monoclinic AlGa3N4(010) [wurtzite (11-20)] with a hexagonal Ru(10-10) overlayer; r2SCAN+rVV10 with HSE06 band edges (remark: this method failed a lab check: a barrier's change between two metals on one substrate); Schottky barrier Φ_n: 1.73 eV; Schottky barrier Φ_p: 2.01 eV
alpha-Al2O3 (R-3c), partner: Ag(111); DFT-r2SCAN; r2SCAN work of adhesion to Ag(111): 0.56 J m-2
In2Se3-oct on MoO3; r2SCAN+rVV10 with HSE06 band edges (remark: unreliable, as it has next to no gap); conduction band step from MoO3 to In2Se3-oct: 1.01 eV
P63/mmc TaS2(0001) on Fm-3m PtIn2(111), fit 2; r2SCAN+rVV10; interfacial work of separation: 1.04 J m-2; shortest nearest-neighbor distance across the interface: 2.58 Å; contact potential across the interface: 1.84 eV
P42/mnm IrO2(100) on Fm-3m CaO(100); r2SCAN+rVV10 with HSE06 band edges (remark: this method failed a lab check: a barrier's change between two metals on one substrate); Schottky barrier Φ_n: 4.43 eV; Schottky barrier Φ_p: 0.883 eV
rock-salt LiI(100) on a cubic NaBr(100) substrate; r2SCAN+rVV10; interfacial work of separation: 0.414 J m-2; shortest nearest-neighbor distance across the interface: 2.85 Å; interfacial dipole: 0.540 eV
trigonal Se(10-10) on an orthorhombic As2O5(101) substrate; r2SCAN+rVV10; interfacial work of separation: 0.467 J m-2; shortest nearest-neighbor distance across the interface: 1.73 Å; interfacial dipole: -1.33 eV
F-43m GaSb(110) on I-42d CuInTe2(110); r2SCAN+rVV10; interfacial work of separation: 1.10 J m-2; shortest nearest-neighbor distance across the interface: 2.53 Å; interfacial dipole: -0.0286 eV
cubic SrF2(110)/cubic GaAs(110) heterojunction; r2SCAN+rVV10 with HSE06 band edges; valence band step from GaAs to SrF2: -6.24 eV; conduction band step from GaAs to SrF2: 1.53 eV
P4/mmm MnPt(110) on Pnma SrV2O6(100); r2SCAN+rVV10 (remark: this method failed a lab check: work of separation); interfacial work of separation: 1.03 J m-2
cubic MgS(100) with a fcc Al(100) overlayer; r2SCAN+rVV10 with HSE06 band edges (remark: this method failed a lab check: a barrier's change between two metals on one substrate); Schottky barrier Φ_n: 1.72 eV; Schottky barrier Φ_p: 2.11 eV
Pnnm CuSe2(010) on Fm-3m BaTe(100); r2SCAN+rVV10; shortest nearest-neighbor distance across the interface: 3.27 Å; interfacial dipole: 0.787 eV
WSe2 on WSi2N4; HSE06 with r2SCAN's spin-orbit shift; theoretical bandgap of WSi2N4: 2.73 eV; theoretical bandgap of WSe2: 1.72 eV
junction between β-In0.25Ga1.75O3 and β-Al1.25In0.25Ga0.5O3 on β-Al0.25In0.25Ga1.5O3(001); a dielectric-dependent hybrid with spin–orbit coupling; conduction band step from β-In0.25Ga1.75O3 to β-Al1.25In0.25Ga0.5O3: 0.797 eV; theoretical bandgap of β-In0.25Ga1.75O3: 4.78 eV; theoretical bandgap of β-Al1.25In0.25Ga0.5O3: 5.82 eV
monoclinic La3CuO6 (P2/m); r2SCAN+U; B_0: 128 GPa
Si0.09375Ge0.90625/GaAs0.75Sb0.25 on GaAs(110); HSE06 with spin–orbit coupling; valence band step from GaAs0.75Sb0.25 to Si0.09375Ge0.90625: 0.147 eV; theoretical bandgap of Si0.09375Ge0.90625: 0.745 eV; theoretical bandgap of GaAs0.75Sb0.25: 0.959 eV
trigonal MgO2H2(0001)/rhombohedral RbLaO2(0001) heterojunction; r2SCAN+rVV10 with HSE06 band edges; valence band step from RbLaO2 to MgO2H2: -3.69 eV; conduction band step from RbLaO2 to MgO2H2: -1.89 eV
hexagonal WSe2(0001)/monoclinic NiPS3(001) heterojunction; r2SCAN+rVV10 with HSE06 band edges; valence band step from NiPS3 to WSe2: 1.71 eV; conduction band step from NiPS3 to WSe2: 0.128 eV
monolayer MoSe2 on Ca2N; r2SCAN+rVV10 with HSE06 band edges (remark: this method failed a lab check: a barrier's change between two contacts, against spectra); Schottky barrier Φ_n: 0.534 eV; Schottky barrier Φ_p: 1.27 eV
tetragonal MoO2(001) on a tetragonal ZrO2(001) substrate; r2SCAN+rVV10; shortest nearest-neighbor distance across the interface: 2.04 Å; interfacial dipole: -0.906 eV
triclinic Ho4Pt9Al24 (P-1); DFT-r2SCAN; B_0: 136 GPa
Ti on a Cd2SeTe(001) substrate; DFT-r2SCAN; interface energy E_int: -0.764 J m-2
2D heterostructure SiH/ZrS2; r2SCAN+rVV10 with HSE06 band edges (remark: unreliable, as it has next to no gap); conduction band step from ZrS2 to SiH: 2.39 eV
trigonal CaI2(0001) on a rhombohedral Ca2AsI(10-11) substrate, fit 2; r2SCAN+rVV10; interfacial work of separation: 0.143 J m-2; shortest nearest-neighbor distance across the interface: 3.61 Å; interfacial dipole: -0.396 eV